DFT (r2SCAN) run on non-crystalline In-Zn oxide of metal composition In:Zn = 1:3, Zn atom (bonded to 4 O; 3.43 Å from the defect) at an O vacancy (charge 0; the missing O was bonded to 2 In and 1 Zn; nearest metals In at 2.0 Å, In at 2.1 Å, Zn at 2.6 Å, Zn at 2.8 Å and Zn at 3.4 Å) (remark: such values missed their lab check; a learned potential made the glass; it may ionize in a larger cell) finished: C_Q(⁶⁷Zn) = -21.4 MHz, EFG asymmetry parameter η = 0.53
ωB97M-V/SMD//B3LYP-D4 run on the aqueous cleavage of the Ge-Ge bond of GeH2(GeH3)-GeH3 (a cluster model of germanium) by OH⁻, 2 further explicit waters, etchant at 1 mol/L, direct path with no adduct (remark: this method missed its lab check; no saddle was found, so a constrained structure stands in for it) finished: electronic energy of the first transition state relative to the separated reactants (Ge-O forms, Ge-Ge breaks and H transfer) = 27.1 kJ/mol